formula & space group & case & method & remark & isotropic ¹¹⁵In hyperfine coupling a [MHz] & axial ¹¹⁵In hyperfine coupling b (A∥ = a + 2b) [MHz] \\
\hline
bixbyite In₂O₃ & Ia-3 & Be_In center, charge +1, spin 1, on the In site with 6 O at a mean 2.19 Å, about C1 symmetry, nucleus: In with 6 O at 2.14 to 2.32 Å, 2.14 Å from the atom with the most spin & HSE06 hybrid DFT & a lower, rearranged state exists; the isotropic part lacks core polarization & -63.2 & -1.40 \\
zinc-blende InP & F-43m & Hᵢ–N_P complex, charge 0, spin 1/2, about C3v symmetry, nucleus: In with 4 P at 2.55 to 2.56 Å, 4.07 Å from the atom with the most spin, mean of 3 alike & DD-PBE0 on HSE06 geometries & the isotropic part lacks core polarization & 168 & 6.52 \\